Computed values

At the r²SCAN level, Ti₂Pd₃Cu (P4mm, no. 99) shows a titanium 3d occupation number per atom of 2.8, a band center ε_3d − EF of occupied Ti states of -2.23 eV, a palladium 4d occupation number per atom of 9.2, a band center ε_4d − EF of occupied Pd states of -3.49 eV, a copper 3d occupation number per atom of 9.7 and a band center ε_3d − EF of occupied Cu states of -3.10 eV. At the r²SCAN+rVV10 level, KSb₂F₇ (P2₁/c, no. 14) shows a fluorine 2p occupation number per atom of 5.6 and a VBM-referenced center of mass of the occupied F 2p partial DOS of -3.34 eV. According to r²SCAN+rVV10, Cs₂LiCrS₄ (Fddd, no. 70) has a cesium 5p occupation number per atom of 6.0, a band center ε_5p − EF of occupied Cs states of -8.49 eV, a chromium 3d occupation number per atom of 4.9, a band center ε_3d − EF of occupied Cr states of -3.28 eV, a sulfur 3p occupation number per atom of 4.8 and a band center ε_3p − EF of occupied S states of -2.61 eV. According to r²SCAN, Ti4TaIn3 (I4/mmm) has a titanium 3d occupation number per atom of 2.9, a band center ε_3d − EF of occupied Ti states of -1.33 eV, a tantalum 5d occupation number per atom of 4.2, a band center ε_5d − EF of occupied Ta states of -1.38 eV, an indium 5s occupation number per atom of 1.1 and a band center ε_5s − EF of occupied In states of -6.31 eV. According to r²SCAN+rVV10, K₇AuH₅ (Cmcm, no. 63) has a potassium 3p occupation number per atom of 6.0, a band center ε_3p − EF of occupied K states of -15.97 eV, a gold 5d occupation number per atom of 9.9, a band center ε_5d − EF of occupied Au states of -4.42 eV, a hydrogen 1s occupation number per atom of 1.6 and a band center ε_1s − EF of occupied H states of -3.41 eV. According to r²SCAN+rVV10, Zn₃AsI₂Cl (Pm, no. 6) has a zinc 3d occupation number per atom of 10, a VBM-referenced center of mass of the occupied Zn 3d partial DOS of -6.84 eV, an arsenic 4s occupation number per atom of 1.8, a VBM-referenced center of mass of the occupied As 4s partial DOS of -10.47 eV, an arsenic 4p occupation number per atom of 4.6 and a VBM-referenced center of mass of the occupied As 4p partial DOS of -1.98 eV. According to r²SCAN, Ti₂WZn (Fm3̄m, no. 225) has a titanium 3d occupation number per atom of 2.9, a band center ε_3d − EF of occupied Ti states of -1.57 eV, a tungsten 5d occupation number per atom of 5.5, a band center ε_5d − EF of occupied W states of -1.57 eV, a zinc 3d occupation number per atom of 9.9 and a band center ε_3d − EF of occupied Zn states of -7.11 eV. At the r²SCAN level, Ac₂TiP₂N₆ (R3̄m, no. 166) shows an actinium 6d occupation number per atom of 1.2, a VBM-referenced center of mass of the occupied Ac 6d partial DOS of -3.36 eV, an actinium 5f occupation number per atom of 0.4, a VBM-referenced center of mass of the occupied Ac 5f partial DOS of -2.99 eV, a titanium 3d occupation number per atom of 2.1 and a VBM-referenced center of mass of the occupied Ti 3d partial DOS of -4.15 eV. At the r²SCAN level, ThRu₂Si₂ (I4/mmm, no. 139) shows a silicon 3p occupation number per atom of 2.7 and a band center ε_3p − EF of occupied Si states of -3.61 eV. According to r²SCAN+U, CuNiMnO₄ (Imma, no. 74) has an oxygen 2p occupation number per atom of 5.1 and a VBM-referenced center of mass of the occupied O 2p partial DOS of -3.71 eV. At the r²SCAN+rVV10 level, C₁₂H₁₀N₂S₂Sn (P1̄, no. 2) shows a tin 5p occupation number per atom of 1.5, a VBM-referenced center of mass of the occupied Sn 5p partial DOS of -3.51 eV, a carbon 2p occupation number per atom of 2.9, a VBM-referenced center of mass of the occupied C 2p partial DOS of -4.33 eV, a sulfur 3p occupation number per atom of 3.4 and a VBM-referenced center of mass of the occupied S 3p partial DOS of -3.35 eV. According to r²SCAN+U, Ac₆PuO₁₂ (R3̄, no. 148) has a plutonium 5f occupation number per atom of 4.7, a VBM-referenced center of mass of the occupied Pu 5f partial DOS of -1.92 eV, an oxygen 2p occupation number per atom of 4.6 and a VBM-referenced center of mass of the occupied O 2p partial DOS of -1.74 eV. According to r²SCAN, ErCr6Ge6 (Amm2) has an erbium 5d occupation number per atom of 2.3, a band center ε_5d − EF of occupied Er states of -3.29 eV, a chromium 3d occupation number per atom of 5.1, a band center ε_3d − EF of occupied Cr states of -2.38 eV, a germanium 4s occupation number per atom of 1.4 and a band center ε_4s − EF of occupied Ge states of -9.08 eV. According to r²SCAN, Au₄ZnBi (P4/mmm, no. 123) has a gold 5d occupation number per atom of 9.8, a band center ε_5d − EF of occupied Au states of -4.57 eV, a zinc 3d occupation number per atom of 10, a band center ε_3d − EF of occupied Zn states of -7.88 eV, a bismuth 6s occupation number per atom of 1.9 and a band center ε_6s − EF of occupied Bi states of -11.10 eV. According to r²SCAN, V5Mo4Rh (P4/mmm) has a vanadium 3d occupation number per atom of 3.8, a band center ε_3d − EF of occupied V states of -1.93 eV, a molybdenum 4d occupation number per atom of 5.4, a band center ε_4d − EF of occupied Mo states of -2.34 eV, a rhodium 4d occupation number per atom of 8.3 and a band center ε_4d − EF of occupied Rh states of -3.60 eV. At the r²SCAN+rVV10 level, C₁₅H₁₄N₂O (P2₁, no. 4) shows a carbon 2p occupation number per atom of 2.7, a VBM-referenced center of mass of the occupied C 2p partial DOS of -5.55 eV, a hydrogen 1s occupation number per atom of 0.6, a VBM-referenced center of mass of the occupied H 1s partial DOS of -6.39 eV, an oxygen 2p occupation number per atom of 4.6 and a VBM-referenced center of mass of the occupied O 2p partial DOS of -4.36 eV.